DFT results

Within PBEsol, a neutral Cr vacancy defect (VCr) in HCrO2 in Pm (pure-element reservoirs, 32-atom supercell) is found to have an E_form of 3.9 eV.
Within r²SCAN+rVV10, a neutral N vacancy (site 1 of 6) in In2Ga3AlN6 in P3m1 (48-atom cell, from the pure elements) (remark: doubtful: it includes the strain energy of another functional's geometry) is found to have an E_form of 3.1 eV.
A neutral Ga vacancy defect (VGa) in InGaAsSb in R3m (pure-element reservoirs, 28-atom supercell) was studied in LDA (remark: doubtful: it includes the strain energy of another functional's geometry), where its E_form equals 2.4 eV.
Within PW91, a neutral Sn vacancy defect (VSn) in SnSi2C3 in P3m1 (pure-element reservoirs, 24-atom supercell) is found to have an E_form of 4.5 eV.
A neutral Ga vacancy defect (VGa) in In2AlGaO6 in R3 (pure-element reservoirs, 40-atom supercell) was studied in PBEsol+D3 (remark: doubtful: it includes the strain energy of another functional's geometry), where its E_form equals 9.1 eV.
A neutral Li vacancy defect (VLi) (next to 3 Fe, 4 Li, 1 Mo and 5 P) in Li4MoFe3P4 in Amm2 (pure-element reservoirs, 24-atom supercell) was studied in SevenNet-l3i5 (machine-learned potential), where its E_form equals 1.3 eV.
Within PBEsol, a neutral O vacancy (next to 1 P) in Sc2AsPO8 in I-4m2 (48-atom cell, from the pure elements) (remark: doubtful: it includes the strain energy of another functional's geometry) is found to have an E_form of 4.7 eV.
A neutral Ni vacancy defect (VNi) (site 2 of 2) in CoNi3Si8 in Pmmm (pure-element reservoirs, 24-atom supercell) was studied in PET-OMat-S (machine-learned potential), where its E_form equals 2.5 eV.